Simulation summary

boron arsenide [F-43m], Be interstitial at the As-core 30° Shockley partial dislocation, Burgers vector 1/6⟨112⟩, line along ⟨110⟩, glide plane (111), core structure: glide set, with its core atoms paired along the line, one defect per 13.5 Å of line / DFT (r2SCAN) (remark: this method missed its lab check in Si) / defect–dislocation binding energy at E_F = E_V + 0.11 eV, positive for attraction 1.13 eV / defect–dislocation binding energy at E_F = E_V + 0.7 eV, positive for attraction 2.33 eV
the Si adatom on Si-terminated C11b MoSi2(112), top atoms shifted to the lowest form found in the cut's own cell / DFT-PBEsol (remark: not checked against measurements; may depend on the cell's size; this form of the face wouldn't be stable in equilibrium; may not be converged with the cell's size) / E_f,eff (300 °C, stoichiometric bulk reference) 0.14 eV
clean Si0.75Ge0.25(001) with the 2×1 reconstruction, band of the Si-P stretch of PH2 bonded to Si (mixed with the motion of the slab's own bonds; one mode per cell) at the reacting site after the step PH3(g) → PH2* + H* (at the two atoms of one dimer (bare Si and bare Si)), supercell cross-section 2.4 nm² / r²SCAN+rVV10 (remark: the product may have lower forms) / average length of the bonds undergoing the stretching vibration 2.267 Å / axial component of the bond's Cartesian interatomic force constant 9.4 eV/Å² / participation of the named motion in the band 79 %
amorphous InGaZnO_x (In/Ga/Zn molar ratio 1/1/2), O atom (bonded to 2 Ga and 1 Zn; 3.69 Å from the defect) at interstitial H (charge +1; as a hydroxyl; nearest metals Ga at 2.5 Å, Zn at 2.6 Å, Ga at 2.7 Å, In at 2.7 Å and In at 2.8 Å) / HSE06 on r²SCAN geometries (remark: such values missed their lab check; a learned potential made the glass; includes a lasting rearrangement of the glass) / ¹⁷O quadrupolar coupling constant C_Q 4.66 MHz